Crystal	Symmetry	System	Theory	CBM depth below vacuum [eV]
MgCd4Se5 (100) surface	I-4, no. 82	9.6 Å slab	r2SCAN	4.60
BeCdSe2 (100) surface	Pna21, no. 33	13.5 Å slab	HSE12s	3.51
Sr2In2O5	-	thin film exposing the (100) face, film thickness ~14 Å, plane indexed on the ordered lattice	PBEsol	2.72
Sn3GeSi2 (010) surface	Cm, no. 8	6.4-Å-thick slab passivated with hydrogen	LDA	3.38